Computed values

[DFT-r2SCAN] HfMgLu2O6 in No. 14: elastic shear modulus = 83 GPa, tensile modulus = 213 GPa
[DFT-r2SCAN] Y2NaS3 in No. 164: elastic shear modulus = 39 GPa, tensile modulus = 97 GPa
[r2SCAN+U] K2VO(P2O7) in P212121: elastic shear modulus = 19 GPa, tensile modulus = 48 GPa
[DFT-r2SCAN] Ga3Ni5Ba in No. 194: elastic shear modulus = 34 GPa, tensile modulus = 93 GPa